Within HSE06, the tetragonal cesium hydrogen sulfide(101) surface [I4/m] (6.0 Å thick) is found to have a calculated band gap Eg of 4.10 eV.

rhombohedral La3ScO6 (lanthanum scandium oxide) [R3] was studied in r2SCAN, where its calculated band gap Eg equals 4.54 eV.

the orthorhombic Hf-Pd-Al compound HfPd8Al2(001) surface [Immm] (18.2 Å thick) was studied in HSEsol, where its calculated band gap Eg equals 0.00 eV.

The (110) face of orthorhombic SrCaAuN (strontium calcium gold nitride) [Cmcm] (10.8 Å thick) was studied in HSE06, where its calculated band gap Eg equals 0.45 eV.